Simulation summary

fcc Cu Σ13 (510)[001] symmetric tilt grain boundary containing Ag, substituting for Cu 1.2 Å from the boundary plane, one solute atom per 0.98 nm² / r²SCAN (remark: this method missed its lab check) / segregation energy from a substitutional site in bulk Cu (negative if bound): -0.17 eV